DFT results

* TiSi(111)/Si(001) contact with In dopant atoms on interfacial Si sites, 0.56×10¹⁴ per cm²: r²SCAN (remark: a nearly equal site gives another shift; an idealized interface; this method failed its lab check) change in electron barrier height upon doping 0.08 eV